Computed values

V$_2$MnNiIr$_2$Al$_2$ in No. 115 by r2SCAN -> Fermi-level DOS including spin-orbit effects 0.63 per eV per atom, cohesive energy per atom with spin-orbit coupling (SOC) 5.22 eV/atom
CsErZnSe$_3$ in No. 63 by r2SCAN+rVV10 -> E$_{form}$ -1.66 eV/atom
Br6GdKNa2 in R3, No. 146 by r2SCAN+rVV10 -> avg. Bader charge (K) 0.85 e, avg. Bader charge (Na) 0.88 e, avg. Bader charge (Gd) 2.01 e, avg. Bader charge (Br) -0.77 e
KCu$_2$TaSe$_4$ in No. 40 by r2SCAN+rVV10 -> energy separation ΔE to the next valence band 0.01 eV
Li$_2$Ti$_2$Pt$_2$GaAl in No. 115 by r2SCAN -> average electron effective mass 0.91 m_e
Ra$_2$AgBr$_6$ in No. 14 by r2SCAN+rVV10 -> magnetic moment per atom 0.11 μB/atom
AgCl6Ir in C2, No. 5, 193Ir Mössbauer parameters by r2SCAN+rVV10 -> Ir Mössbauer shift δ (w.r.t. Ir metal) -1.00 mm/s
Mg$_{14}$SiBi in No. 38 by r2SCAN -> average Bader volume per Mg atom 16.7 Å^3, average Bader volume per Si atom 40.6 Å^3, average Bader volume per Bi atom 46.6 Å^3
LiLa$_2$Ni$_4$Si$_3$ in No. 115 by r2SCAN -> Drude plasma frequency 3.58 eV, root mean square (RMS) electron velocity on the Fermi surface 3.22 ×10⁵ m/s, ρλ 14.2 ×10⁻¹⁶ Ω m², plasma frequency along the direction where it is lowest 2.51 eV, Drude plasma energy (maximum over directions) 4.00 eV, electrical resistivity times electron mean free path (ρ·λ) for transport along the best axis 11.7 ×10⁻¹⁶ Ω m²
AlBa2Bi2 in Ibam, No. 72 by r2SCAN+rVV10 -> calculated bandgap energy 0.00 eV
Mg$_3$Au$_4$Al$_2$ in No. 12 by r2SCAN -> E$_{form}$ -0.50 eV/atom
Hf$_2$Pd$_3$ in No. 63 by r2SCAN -> real relative permittivity (n² − k²) at 633 nm 2.5, imaginary part of the dielectric constant at a wavelength of 633 nm 8.5